Simulation summary

With PBEsol, we obtain for the step along [-12-10] (that of faces tilted towards (0001)) on the (10-11) surface of Co (P63/mmc) (unreconstructed, terrace ending in a close pair of planes, one layer high, from the vicinal (20-23) surface with terraces 10.0 Å wide, lowest-energy edge termination in PBEsol, whose least coordinated atom is Co with 7 neighbours, mean over the Co atoms with 8 neighbours within 2.92 Å) a displacement u⊥ from the bulk lattice site (normal to the vicinal plane, positive outwards) of -0.04 Å, a mean bond strain with respect to the bulk crystal of -0.9 %, a centre of the occupied d band (εd − EF) of -2.04 eV and an atomic moment μat of 1.79 Bohr magnetons. With PBEsol, we obtain for the step along the [0-11] direction, of the type produced by an offcut toward (100), on the (211)-oriented surface of wolfram (W) (Im-3m, No. 229) (unreconstructed, one layer high, from the vicinal (833) surface with terraces 10.0 Å wide, for the W atom with 10 neighbours within 3.28 Å) a displacement u⊥ from the bulk lattice site (normal to the vicinal plane, positive outwards) of -0.09 Å, a mean bond strain with respect to the bulk crystal of -1.3 % and a centre of the occupied d band (εd − EF) of -2.28 eV.